First-principles data

gaseous SiF4, name: silicon tetrafluoride by ωB97M-V without VV10//ωB97X-D3(BJ) -> total dipole moment 0.00 D, mean static electronic polarizability volume α′ 3.41 Å^3
gaseous AlCl2(PH3), name: dichloro(phosphine)aluminium by ωB97M-V without VV10//ωB97X-D3(BJ) -> total dipole moment 4.96 D
gaseous Ag(dmp), dmp: 3-dimethylaminopropyl by PBE0-D3(BJ) -> permanent dipole moment 2.39 D, ε$_{HOMO}$ -5.14 eV, computed HOMO-LUMO separation 3.71 eV, vibrational zero-point energy 436.6 kJ/mol, standard entropy S° at 298 K 401 J/(mol K), harmonic wavenumber of the strongest infrared band 2952 cm-1
gaseous TeClBr by PBE0-D3(BJ) -> permanent dipole moment 1.59 D, ε$_{HOMO}$ -6.59 eV, computed HOMO-LUMO separation 3.76 eV, vibrational zero-point energy 4.5 kJ/mol, standard entropy S° at 298 K 321 J/(mol K), harmonic wavenumber of the strongest infrared band 380 cm-1